{"compound": "RuAl (ruthenium aluminide)", "space_group": "No. 221", "system": "stretched along [111] with all other stress components relaxed to a constant 2 GPa hydrostatic tension, stress and strain in excess of their hydrostatic values", "method": "DFT (r2SCAN)", "remark": "not checked against measurements; run without spin, though a magnetic state lies lower at the highest stress; approximate; only a few wavevectors were tested", "true stress at the first instability (by a soft phonon) [GPa]": 23.0, "engineering tensile strain at the first instability [%]": 14.2}
{"compound": "TiN (titanium mononitride)", "space_group": "No. 225", "system": "uniaxial strain εzz, z ⊥ (110), εxx = εyy = εxy = 0", "method": "DFT (r2SCAN)", "remark": "not checked against measurements; run without spin, though a magnetic state lies lower at the highest stress; approximate; only a few wavevectors were tested", "true stress at the first instability (by a soft phonon) [GPa]": 35.8, "engineering tensile strain at the first instability [%]": 8.6}
{"compound": "Cu (copper)", "space_group": "No. 225", "system": "uniaxial strain εzz, z ⊥ (100), εxx = εyy = εxy = 0", "method": "DFT (r2SCAN)", "remark": "not checked against measurements; approximate; only a few wavevectors were tested", "true stress at the first instability (an elastic one) [GPa]": 20.4, "engineering tensile strain at the first instability [%]": 15.0}
{"compound": "Ir (iridium)", "space_group": "No. 225", "system": "under uniaxial tension along [221], all other stress components relaxed", "method": "DFT (r2SCAN)", "remark": "not checked against measurements; approximate; only a few wavevectors were tested", "true stress at the first instability (by a soft phonon) [GPa]": 31.6, "engineering tensile strain at the first instability [%]": 7.2}
{"compound": "ZrN (zirconium mononitride)", "space_group": "No. 225", "system": "(111)[11-2] shear loading, all other σij = 0", "method": "DFT (r2SCAN)", "remark": "not checked against measurements; approximate; only a few wavevectors were tested", "true stress at the first instability (by a soft phonon) [GPa]": 36.2, "engineering shear strain at the first instability [%]": 26.3}
{"compound": "Al2O3 (aluminium oxide)", "space_group": "No. 167", "system": "corundum lattice, loaded perpendicular to (11-20) at constant lateral cell dimensions", "method": "DFT (r2SCAN)", "remark": "not checked against measurements; approximate; only a few wavevectors were tested", "true stress at the first instability (an elastic one) [GPa]": 40.6, "engineering tensile strain at the first instability [%]": 12.2}
{"compound": "Ta", "space_group": "Im-3m", "system": "under a constant hydrostatic tension of 2 GPa, in tension along [111], other stresses relaxed, stress and strain counted from the hydrostatic state", "method": "DFT (r2SCAN)", "remark": "not checked against measurements; approximate; only a few wavevectors were tested", "true stress at the first instability (by a soft phonon) [GPa]": 20.5, "engineering tensile strain at the first instability [%]": 19.7}
{"compound": "LiNbO3 (LN)", "space_group": "No. 161", "system": "LiNbO3 prototype, [0001] tensile loading, all other stresses zero", "method": "DFT (r2SCAN)", "remark": "not checked against measurements; approximate; only a few wavevectors were tested", "true stress at the first instability (an elastic one) [GPa]": 20.2, "engineering tensile strain at the first instability [%]": 11.6}
{"compound": "Al (aluminum)", "space_group": "No. 225", "system": "under [111] uniaxial compressive stress", "method": "DFT (r2SCAN)", "remark": "not checked against measurements; approximate; only a few wavevectors were tested", "true stress at the first instability (by a soft phonon) [GPa]": 19.1, "engineering compressive strain at the first instability [%]": 13.6}
{"compound": "WSi2 (tungsten disilicide)", "space_group": "No. 139", "system": "C11b lattice, tensile axis [001], 4 GPa isotropic pressure maintained, all other σij relaxed, σ and ε taken from the pressurized state", "method": "DFT (r2SCAN)", "remark": "not checked against measurements; approximate; only a few wavevectors were tested", "true stress at the first instability (by a soft phonon) [GPa]": 35.6, "engineering tensile strain at the first instability [%]": 9.6}
{"compound": "CoSi2", "space_group": "Fm-3m", "system": "fluorite-type structure, in tension along [210], other stresses relaxed", "method": "DFT (r2SCAN)", "remark": "not checked against measurements; approximate; only a few wavevectors were tested", "true stress at the first instability (by a soft phonon) [GPa]": 16.3, "engineering tensile strain at the first instability [%]": 11.0}
{"compound": "Ru", "space_group": "P63/mmc", "system": "under a constant hydrostatic pressure of 4 GPa, in tension along [0001], other stresses relaxed, stress and strain counted from the hydrostatic state", "method": "DFT (r2SCAN)", "remark": "not checked against measurements; approximate; only a few wavevectors were tested", "true stress at the first instability (by a soft phonon) [GPa]": 37.9, "engineering tensile strain at the first instability [%]": 7.6}